Calculated properties

compound & space group & case & functional & remark & result \\
\hline
Fe$_2$PtB$_2$ & P4/mbm, no. 127 & - & GGA-PBEsol & - & elastic constant C13 216.7 GPa; elastic constant C33 301.7 GPa; elastic constant C44 147.7 GPa; largest spin moment on one atom 1.893 μB; Poisson's ratio (Hill average) 0.335; longitudinal speed of sound in a polycrystal 5.850 km/s \\
Cu2AsSe2S & Cmc21 & - & GGA-PBEsol & - & volume 21.3 Å³ per atom \\
NaAgF$_2$ & C2/m, no. 12 & (100) face, 10.9 Å thick layer & HSE & - & mean distance to the nearest neighbour 2.097 Å; distance between the film's outermost nuclei 9.286 Å; shortest distance between two atoms 2.039 Å \\
RbSbS2 & P-1 & neutral Rb vacancy (site 1 of 2), 32-atom cell & SOGGA & - & net spin moment of the cell 1.002 μB; largest spin moment on one atom 0.130 μB \\
Pb$_2$Cd$_2$S$_3$Te & P1, no. 1 & neutral missing S atom (site 2 of 3), simulation box of 32 atoms & r2SCAN+rVV10 & - & theoretical widest gap near the Fermi level 0.350 eV; theoretical gap between filled and empty levels 0.283 eV \\
MnSnSe$_4$ & P2/m, no. 10 & 2D sheet, 1-layer & DFT-LDA & - & work function 5.88 eV \\
RhPdZnGa & P4mm, no. 99 & - & r²SCAN & - & density of states within about 0.4 eV of the Fermi level 0.323 states/eV per atom \\
ZrCuGaGe & P4/nmm, no. 129 & Zn at the Cu position, 1-in-8 replacement & GGA-PBEsol & - & density of states within about 0.4 eV of the Fermi level 0.472 states/eV per atom \\
Pt2AgTe3 & P-3m1 & - & GGA-PBEsol & - & theoretical band gap 0.00 eV \\
BaPd2SnSb & P4/nmm & neutral Ba vacancy, 30-atom cell & optB88-vdW & - & density of states within about 0.4 eV of the Fermi level 0.554 states/eV per atom \\
Ti2AlN & P63/mmc & F substituting for N, 1 in 8 & BEEF-vdW & - & density of states within about 0.4 eV of the Fermi level 0.484 states/eV per atom \\
TiVC & I-42d & (110) surface, 7.3 Å film & r²SCAN & doubtful: the cells may be in different spin or electronic states, so their differences needn't come from the stated change & surface energy 2.99 J/m² \\
Sc$_4$Zr & I4/m, no. 87 & (110) face, 5.1 Å thick layer & r2SCAN+SOC & - & density of states within about 0.2 eV of the Fermi level 2.200 states/eV per atom \\
2H-CuAlO2 & P63/mmc & P substituting for O, 1 in 16 & WC & - & net spin moment of the cell 1 μB; largest spin moment on one atom 0.419 μB \\
LaUAs$_2$ & P4/mmm, no. 123 & (110) face, 5.9 Å thick layer & GGA-PBEsol & - & surface energy 0.84 J/m² \\
ordered AgCl$_{0.5}$Br$_{0.5}$ & Fmm2, no. 42 & (010) face, 11.8 Å thick layer & GGA-PBEsol & - & surface energy 0.08 J/m² \\
Sc$_6$MoO$_{12}$ & R$\bar{3}$, no. 148 & Mn at the Sc position, 1-in-18 replacement & DSH & - & theoretical widest gap near the Fermi level 4.518 eV; theoretical gap between filled and empty levels 4.518 eV; net spin moment of the cell 4 μB; largest spin moment on one atom 3.587 μB \\
ZnAl & P4/mmm, no. 123 & (110) face, 9.9 Å thick layer & r²SCAN & - & mean distance to the nearest neighbour 2.777 Å; distance between the film's outermost nuclei 8.038 Å; shortest distance between two atoms 2.771 Å \\
C15 TaV2 & Fd-3m & Sc substituting for V, 1 in 16 & HSE & - & density of states within about 0.4 eV of the Fermi level 0.985 states/eV per atom \\
Cd$_2$HgSSe$_2$ & I$\bar{4}$m2, no. 119 & (100) face, 6.4 Å thick layer & PBEsol+D3 & - & surface energy 0.55 J/m² \\
MoReS2Te2 & Imm2 & neutral Te-on-S antisite (next to 2 Mo and 1 Re), 24-atom cell & r²SCAN & - & mean outward shift of the defect site's first shell of neighbours 0.043 Å; largest shift of a host atom 0.053 Å \\
MgSnSi$_2$O$_7$ & C2, no. 5 & Al at the Si position, 1-in-6 replacement & r²SCAN & - & lattice constant a 6.366 Å; lattice constant b 8.502 Å; lattice constant c 4.769 Å; mean distance from the doped site to its 4 nearest neighbours 1.764 Å; change in volume per atom 1.196 % \\
Mn$_3$V$_3$Si$_2$ & Pn$\bar{3}$m, no. 224 & - & GGA-PBEsol & doubtful & density of states within about 0.4 eV of the Fermi level 1.221 states/eV per atom; spin polarisation near the Fermi level 17.76 %; largest spin moment on one atom 1.256 μB \\
Ti$_2$Pd$_3$ & Cmcm, no. 63 & (100) face, 14.1 Å thick layer & r²SCAN & - & work function 4.76 eV \\